First-principles data

formula & symmetry & case & method & remark & result \\
\hline
SnBrI & C2/m & on the lattice of PbBrI & DFT-HSE06 & - & computed bandgap energy 2.48 eV \\
Ta4W & I4/m & - & PET-OMat-S (machine-learned potential) & - & lowest Γ-point phonon frequency excluding acoustic modes (imaginary reported as negative) 106.1 cm-1 \\
Ca2CdI5Br & Cm & - & rVV10 & - & mean atomic volume 37.9 Å3/atom \\
Sr2PbS4 & P21/m & - & PET-MAD-S 1.6 (machine-learned potential) & without LO-TO splitting & highest-frequency Γ mode without LO–TO splitting 352 cm-1 \\
GeSiCSn & P-4m2 & - & BEEF-vdW & - & formation energy 0.53 eV atom⁻¹ \\
ZrTi2S5Se & P3m1 & - & HSE06+D3(BJ) & - & lowest Γ-point phonon frequency excluding acoustic modes (imaginary reported as negative) 35.97 cm-1 \\
MgTiCu4 & F-43m & - & SevenNet-l3i5 (machine-learned potential) & - & bulk elastic modulus 119 GPa \\
TiPtCu4 & F-43m & +3% shear strain between [110] and [001] & DFT-r2SCAN & - & density of states within about 0.2 eV of the Fermi energy 0.365 states/eV per atom; ΔE vs. the undeformed cell 2.320 meV/atom; shear stress component 2.087 GPa \\
NaLi2KI4 & I-42m & - & DFT-r2SCAN & - & effective mass of electrons 0.38 m0 \\
InGa4AsBi4 & R3m & - & OFR2 & doubtful: it includes the strain energy of another functional's geometry & formation energy -0.02 eV atom⁻¹ \\
Ca3ZnO4 & Pm-3m & - & rigid-ion Morse (force field) & doubtful: the cell and its end members may not have kept one structure & formation energy referenced to the Fm-3m phases of CaO and ZnO 124.2 meV/atom \\
Hf2GeS4Se2 & Cm & - & SevenNet-0+D3(BJ) (machine-learned potential) & - & lowest Γ-point phonon frequency excluding acoustic modes (imaginary reported as negative) 52.85 cm-1 \\
In5N3P2 & R-3m & - & PET-OMAD-S (machine-learned potential) & - & mean atomic volume 15.5 Å3/atom \\
AsF4 & P1 & - & vdW-DF-C09 & - & computed lowest direct bandgap 4.195 eV \\
Sr2IrH5 & I4mm & - & DFT-PBEsol & - & mean atomic volume 13.5 Å3/atom \\
ZnPb2Se3 & P-3m1 & - & DFT-HSE06 & - & mean atomic volume 25.6 Å3/atom \\